1. Ru2Al3 (I4/mmm), off-center N on Ru's site: r²SCAN + defect scattering theory (remark: not checked against measurements) isotropic average of the dilute-limit defect resistivity per at.% 54.0 μΩ cm per at.%, residual resistivity increase per at.% of defects along [100], dilute limit 40.0 μΩ cm per at.%, out-of-plane (c-axis) residual resistivity per at.%, dilute limit 81.9 μΩ cm per at.%
2. near-interfacial V_O in an amorphous HfO2/InGaZn4O7 bilayer, both layers amorphous, distance to interface 2 = 6.6 Å, in a-InGaZn4O7, nearest neighbors 1 × Ga, 1 × In, 2 × Zn: HISS (remark: one site in one model; shallow levels aren't counted; a lower structure may be missing) stable defect charge at E_F − E_V = 0, with E_V that of a-InGaZn4O7 2 e, stable charge q with the Fermi energy at the amorphous InGaZn4O7 conduction-band edge 0.00 e
3. clean TiN (100) facet, reaction [C6H13S]* + MoCl5 → Cl* + [C6H13S]MoCl4 at a full inhibitor layer of hexanethiol (bound by HexSH → C6H13S* + ½ H2; 5.6 per nm²), A = 1.78 nm² per cell: optB88-vdW//r²SCAN+rVV10 (remark: not checked against measurements; a higher saddle may lie on the way; from a constrained structure, not a true saddle; the adsorbed precursor is ionized, so this holds only at about one per cell) reaction barrier from the adsorbed state 2.68 eV
4. gas-phase ion-pair formation e⁻ + AcOEt → OAc⁻ + C2H5⁺ + e⁻, parent molecule: ethyl acetate: ωB97M-V//ωB97X-D3(BJ) (remark: not checked against measurements) thermodynamic threshold energy at 0 K 8.59 eV
5. clean Mo(110), H2 adsorbed on a full inhibitor layer of methoxytrimethylsilane (bound by SiMe3(OMe) → SiC4H11O* + ½ H2; 2.6 per nm²), A = 1.54 nm² per cell: r²SCAN+rVV10 (remark: this method missed its lab check on layers' densities and losses; the adsorbed molecule has a nearly broken bond) energy of molecular adsorption, with negative values meaning bound -0.50 eV
6. hydrogen-passivated Si(111) surface with one H per outermost Si atom, Cl atom (in Cl3Hf; bonded to Hf; one of 3 alike) of the adsorbed product of the step Si-H* + HfCl4 → Si-HfCl3* + HCl, coverage 0.87 × 10¹⁴ cm⁻²: r²SCAN on r²SCAN+rVV10 geometries (remark: the product may have lower forms) ground-state QTAIM charge of Cl -0.58 e, Cl Bader charge (core-hole state, incl. hole charge) 0.10 e, change in adsorbate Bader electron population from the ground state to the core-hole state (overestimates electron transfer) 0.31
7. gaseous Li(MeCp), name: (methylcyclopentadienyl)lithium: ωB97M-V without VV10//ωB97X-D3(BJ) dipole moment 3.74 D
8. the aqueous conversion of [As(H2PO4)(OH)2] (trigonal pyramidal, singlet, ligand bound by 1 phosphoryl O, protonated at phosphoryl O ×2) to [As(H2PO4)(OH)2(H2O)] (seesaw, singlet, ligand bound by 1 phosphoryl O, protonated at phosphoryl O ×2), balanced by liquid water; ligand, in any protonation state: phosphate: ωB97M-V/SMD//B3LYP-D4 with no outer waters (remark: not checked against measurements) ΔG⦵ at 25 °C 15.6 kJ/mol
9. amorphous In-Ga-Zn oxide (In:Ga:Zn = 2:1:2), O atom (neighbours Ga at 1.87 Å (which has 4 O), Zn at 2.07 Å (5 O), Zn at 2.10 Å (4 O), In at 2.36 Å (5 O); 3.22 Å from the defect) at an O vacancy holding two H (charge 0; as two H on metals; the missing O was bonded to 3 In and 1 Ga; nearest metals Ga at 1.9 Å, In at 2.3 Å, In at 2.6 Å, In at 2.6 Å and Ga at 3.3 Å): LAK ΔSCF on r²SCAN geometries (remark: not checked against measurements; a learned potential made the glass) ΔE_B(O 1s) with respect to the pristine-film O average -0.12 eV
10. CH3C(C)NH2 adsorbed on Co(0001): rev-vdW-DF2 (remark: this method missed its lab check) energy of formation from CH4(g), NH3(g) and H2(g) 2.52 eV
11. zinc-blende AlAs (F-43m), interstitial Mo: r²SCAN nearest-neighbour distance d_NN of Mo (neighbour: Al), charge +2 2.56 angstrom, nearest-neighbour distance d_NN of Mo (neighbour: Al), charge +1 2.53 angstrom, nearest-neighbour distance d_NN of Mo (neighbour: Al), charge 0 2.52 angstrom
12. alpha-Si3N4 (P31c), interstitial Pt, in the growth that favours it most, with chemical potentials relative to the elements of -0.36 eV for Pt: r²SCAN with HSE06 band edges (remark: a lower state may be missing; an unsure finite-size correction; not checked against measurements) defect formation energy of the +3 charge state for E_F at the valence band edge 1.48 eV, defect formation energy of the +2 charge state for E_F at the valence band edge 1.30 eV, defect formation energy of the -4 charge state for E_F at the valence band edge 25.69 eV
13. the gas-phase reaction Li(Me-amd) → Li + Me-amd, Me-amd: N,N'-dimethylacetamidinato: ωB97M-V//PBE0-D3(BJ) (remark: not checked against measurements) DH_298 (bond dissociation enthalpy) 371.5 kJ/mol, reaction free energy at 298 K and 1 bar 334 kJ/mol, reaction free energy at 500 K and 1 bar 308 kJ/mol, reaction free energy at 700 K and 1 bar 282 kJ/mol
14. gaseous LaO(OH)⁺, doublet, cation of: hydroxooxolanthanum: ωB97X-D3(BJ) length of the shortest bond between central La and ligand O 2.068 angstrom, longest La(center)–O(ligand) distance 2.161 angstrom, θ_O-La-O 106 deg
15. gaseous PtCl4, name: platinum tetrachloride: binary-encounter-Bethe (BEB) theory on Hartree-Fock orbitals with an ωB97M-V threshold (remark: not checked against measurements; Hartree-Fock's electronic state may differ from DFT's) electron-impact total ionization cross section (TICS) at 12 eV 0.117 Å², electron-impact total ionization cross section (TICS) at 15 eV 1.69 Å², electron-impact total ionization cross section (TICS) at 20 eV 5.33 Å², electron-impact total ionization cross section (TICS) at 30 eV 10.7 Å², electron-impact total ionization cross section (TICS) at 50 eV 15.2 Å², electron-impact total ionization cross section (TICS) at 70 eV 16.2 Å²
16. adsorbed W(C2H4)Cl4 on W(110): RPBE//rev-vdW-DF2 (remark: the same calculation in rev-vdW-DF2 missed its lab check; some starts fell apart, so it may be short-lived) formation energy taking W(s), CH4(g), HCl(g) and H2(g) as the reference states -1.59 eV
17. (001)-oriented rock-salt SrO/BaO superlattice, 3/1 periodicity in cation planes, stress-free P4/mmm structure, pseudocubic frame with a ≤ b: LDA (remark: not checked against measurements) lattice constant a 5.178 angstrom, b-axis lattice constant 5.178 angstrom, c lattice parameter 5.172 angstrom, V per formula unit 34.67 Å3
18. bcc Nb Σ5 (210)[001] symmetrical tilt grain boundary with C impurity, 1 solute atom per 0.98 nm²: r²SCAN (remark: only its sign was checked against measurements) solute-induced change in the work of separation per solute atom in the Rice-Wang model, lowest-energy site on either fracture surface (negative = embrittling) 0.49 eV, segregation-induced change in ideal work of fracture per unit area, solute at its most stable site on either fracture surface 0.08 J/m2
19. interstitial H near the interface of SiO2 with the polar 4H-SiC faces, (0001) and (000-1), 4.1 Å into the amorphous SiO2 from interface 2, the C face, (000-1), of 4H-SiC against SiO2, bonded to 1 O at charge +1, bonded to 1 Si at charge -1: HSE (remark: one site in one model; this method missed its lab check) thermodynamic charge-state transition energy (+1/-1) measured from the valence band top of 4H-SiC 2.99 eV, E_C − ε(+1/-1) of 4H-SiC 0.15 eV, ε(+1/-1) − E_VBM, a-SiO2 5.18 eV, CTL (+1/-1) depth below the a-SiO2 CBM 2.29 eV
20. N_O in amorphous In-Ga-Zn-O (In:Ga:Zn = 5:1:6), O site originally coordinated by four In atoms at 1.99, 2.19, 2.20 and 2.24 Å: HSE06 (relaxed in HSE06) (remark: a learned potential made the glass; not checked against measurements, and a related check on crystals missed; one site in one model) (+/0) defect level below the bottom of the conduction band 0.60 eV, (0/-) defect level below the bottom of the conduction band 1.43 eV, (+/-) defect level above the top of the valence band 1.11 eV, (+/0) defect level above the top of the valence band 1.53 eV, (0/-) defect level above the top of the valence band 0.70 eV
21. N vacancy with added O near the Si3N4/Si(001) interface, depth in Si = 0.1 Å, relative to interface 1: HSE (remark: one site in one model) spin-only total magnetic moment of the supercell, charge state 0 1 μB, shortest bond distance from the O atom, to a neighbouring Si, charge state 0 1.653 angstrom, IAO-based partial atomic charge on O at total charge 0 -0.90 e, highest Hirshfeld atomic spin density, on Si, q = 0 0.49 μB
22. H scission step AlH3(N(CH3)3)* → AlH2(N(CH3)3)* + H* on the (111) facet of Ni: RPBE//rev-vdW-DF2 (remark: this method puts whole depositions too far uphill) surface reaction energy ΔE, each adsorbate in its own cell -0.21 eV
23. N_O in low-density a-InGaZnO4 (5.53 g/cm³), first shell of the O site before the defect is introduced: Ga at 1.87 Å, In at 2.11, 2.24 and 2.42 Å: r²SCAN (remark: a learned potential made the glass; not checked against measurements, and a related check on crystals missed; one site in one model; includes a lasting rearrangement of the glass) (+/-) defect level above the top of the valence band 0.84 eV
24. reaction of adsorbed TiCl4 with adsorbed Al to form adsorbed TiCl3 and adsorbed AlCl on the Al-terminated (110) facet of Al3Ti: harmonic transition-state theory on RPBE//rev-vdW-DF2 common logarithm of the rate constant of the forward reaction in s⁻¹ per site, at 200 °C and unit coverages 4.6, common logarithm of the rate constant of the forward reaction in s⁻¹ per site, at 300 °C and unit coverages 6.1, common logarithm of the rate constant of the forward reaction in s⁻¹ per site, at 400 °C and unit coverages 7.2, base-10 logarithm of the per-site reverse rate constant in s⁻¹ at 300 °C and unit coverages 4.0
25. aqueous [Zr(H2NSO3)(OH)3(H2O)3] complex, capped octahedral, singlet, ligand bound by 1 sulfuryl O; ligand, in any protonation state: sulfamate: ωB97M-V/SMD//B3LYP-D4 with no outer waters E_HOMO -10.653 eV, LUMO energy (may be a diffuse state) 0.540 eV, continuum-model energy of solvation -209.7 kJ/mol, dipole moment 12.99 D
26. tetragonal polymorph of HfO2 (P42/nmc) with titanium replacing 9.38% of the host cations, zero external stress, random alloy modelled by one Hf29Ti3O64 SQS: r²SCAN (remark: not checked against measurements; the tetragonal cell is distorted, and is tetragonal only on average; the cell is held, and may deform if free) tr(ε_∞)/3 4.82
27. interstitial H near the Al2O3/GaN(0001) interface, 3.5 Å into GaN from interface 2, N face (000-1) of GaN against Al2O3, bonded to 1 N at charge +1 and to 3 Ga at charge -1: HSE (remark: one site in one model; the H stays a proton, with its electrons on the stack's own atoms; its depth differs with its charge; this method missed its lab check) effective correlation energy U (negative for negative-U behavior), charge state 0 -2.34 eV
28. S⁻ + WF3⁺ ion-pair channel of gas-phase WSF3 under electron impact: r²SCAN-D4//ωB97X-D3(BJ) (remark: not checked against measurements; a ground state's spin is unsure) thermodynamic threshold energy at 0 K 11.42 eV
29. H/Si0.5Ge0.5(100)-(2×1) with two H per dimer, one on each atom, C atom (bonded to 2 N, and to Si of the surface) of intact adsorbed 1,3-dimethylimidazol-2-ylidene, coverage 0.82 × 10¹⁴ cm⁻²: r²SCAN on r²SCAN+rVV10 geometries (remark: one random arrangement of the alloy; at best metastable, as a reacted form is lower; a bond of the surface opens) ground-state QTAIM charge of C 0.51 e
30. gaseous fluorotrimethylsilane (SiMe3F), Si atom (bonded to F and 3 C), molecule in isolation: r²SCAN ΔSCF on r²SCAN+rVV10 geometries silicon 2p3/2 ionisation energy referred to the vacuum level and calibrated against one measured line 107.05 eV, E_B(Si 2p3/2) − E_B(Si 2p3/2 of Si bonded to 4 H in gas-phase SiH4) -0.05 eV, initial-state contribution to the Si 2p3/2 core-level shift relative to Si bonded to 4 H in gas-phase SiH4 0.17 eV, electronic relaxation part of the silicon 2p3/2 XPS shift, referenced to Si attached to 4 H in SiH4 vapour -0.22 eV
31. C (Fd-3m), Cu on C's site, charge +1, spin 1, about C3v symmetry, nucleus: Cu with 7 C at 1.79 to 2.48 Å, part of the defect and with the most spin: HSE (remark: transition-metal guests' couplings missed their lab check; much of the isotropic part may be the PAW potential's error; the orbital term is left out, and may be large) principal value of A(⁶³Cu) closest to zero 22.5 MHz, intermediate-magnitude principal value of the ⁶³Cu hyperfine tensor 22.5 MHz, largest-magnitude principal ⁶³Cu HFCC -246 MHz, A_iso^core(⁶³Cu) -20.3 MHz
32. cubic SrTiO3 (Pm-3m), Ru on Ti's site, in the growth that favours it most, with chemical potentials relative to the elements of 0 eV for Ru and -6.88 eV for Ti: r²SCAN with HSE06 band edges (remark: not checked against measurements) defect formation energy of the +3 charge state for E_F at the valence band edge -3.71 eV, defect formation energy of the +2 charge state for E_F at the valence band edge -2.95 eV, defect formation energy of the +1 charge state for E_F at the valence band edge -2.12 eV, defect formation energy of the 0 charge state for E_F at the valence band edge 0.10 eV, defect formation energy of the -1 charge state for E_F at the valence band edge 2.50 eV, defect formation energy of the -2 charge state for E_F at the valence band edge 5.06 eV